Compound; Case; Method; Remark; Maximum lattice angle deviation from 90° [degrees]
Sr/Zr co-doped CaTiO₃ perovskite (6 Sr replacing Ca and 6 Zr replacing Ti per 8 f.u.); one quasi-random cell, stress-free, space group P1, pseudocubic axes a ≤ b ≤ c; r2SCAN+rVV10; "not checked against measurements; the perovskite cell's tilts and polarity may come from its cation order"; 0.2
Ba/Zr co-doped CaTiO₃ perovskite (4 Ba replacing Ca and 4 Zr replacing Ti per 8 f.u.); one quasi-random cell, stress-free, space group P1, pseudocubic axes a ≤ b ≤ c; DFT-LDA; "not checked against measurements; the perovskite cell's tilts and polarity may come from its cation order"; 0.1